First-principles data

In3B4 (C2/m) | r2SCAN | net moment 0.00 μB/atom